Computed values

LC-ωPBE-D3(BJ)/SMD//B3LYP-D4 gives the reaction of CH3C(O)OOH with Si(OH)3(Ge(GeH3)3) in water to give CH3COOH and Si(OH)3(OGe(GeH3)3) (undissociated molecules at 1 mol/L in pure water, no explicit solvent) (remark: checked against only a few measurements) a ΔG of reaction (25 °C) of -446.8 kJ mol⁻¹.
LC-ωPBE-D3(BJ)/SMD//B3LYP-D4 predicts that the reaction H2O2 + SiF(OH)2(NHSiH3) → SiH3(NH2) + SiF(OH)2(OOH) in aqueous solution (undissociated molecules at 1 mol/L in pure water, no explicit solvent) (remark: checked against only a few measurements) has a ΔG of reaction (25 °C) of 0.9 kJ mol⁻¹.
LC-ωPBE-D3(BJ)/SMD//B3LYP-D4 predicts that HCl + Zr(OH)3(OZrF2(OH)) → ZrF2Cl(OH) + Zr(OH)4 (in water) (undissociated molecules at 1 mol/L in pure water, no explicit solvent) (remark: checked against only a few measurements) has a ΔG of reaction (25 °C) of -17.4 kJ mol⁻¹.
PBE0-D3(BJ)/SMD//B3LYP-D4 gives the reaction SiF3(CH2Cl) + H2O → CH3Cl + SiF3(OH) in aqueous solution (undissociated molecules at 1 mol/L in pure water, no explicit solvent) (remark: checked against only a few measurements) a ΔG of reaction (25 °C) of -106.2 kJ mol⁻¹.